crystal  space group  case  functional  remark  result
B₆O(0001)/TiO₂(101) (P4₂/mnm) interface  -  -  r2SCAN+rVV10  -  work of separation (WoS) 3.46 J/m2; shortest film–substrate distance 1.41 Å; interfacial dipole 0.364 eV
Zr(10-11)/CoSi(100) interface  -  -  r2SCAN+rVV10  -  work of separation (WoS) 4.28 J/m2; shortest film–substrate distance 2.44 Å; contact potential difference Φ(Zr) − Φ(CoSi) -0.778 eV
FeRh(110)/Au(110) interface, fit 4  -  -  r2SCAN+rVV10  -  work of separation (WoS) 2.96 J/m2; shortest film–substrate distance 2.53 Å; contact potential difference Φ(FeRh) − Φ(Au) -0.0503 eV
P63/mmc Cr2AlC(0001) on P212121 BaSiO3(001)  -  -  r2SCAN+rVV10  this method failed a lab check: work of separation  work of separation (WoS) 0.829 J/m2
tetragonal Pm₂YSi₂  P4/mbm  (100) surface  DFT (r2SCAN)  -  surface energy σ 1.2 J/m2
R-3m SrCN2(11-20) on R-3c Al2O3(01-12), fit 2  -  -  r2SCAN+rVV10  -  work of separation (WoS) 1.03 J/m2; shortest film–substrate distance 2.00 Å; interfacial dipole -2.06 eV
I41/amd TiO2(112) on I-42d ZnGeAs2(100)  -  -  r2SCAN+rVV10  -  work of separation (WoS) 0.608 J/m2; shortest film–substrate distance 1.81 Å; interfacial dipole 0.875 eV
Tc(10-10)/α-W(110) interface  -  -  r2SCAN+rVV10  -  work of separation (WoS) 5.80 J/m2; shortest film–substrate distance 2.43 Å; contact potential difference Φ(Tc) − Φ(W) -0.423 eV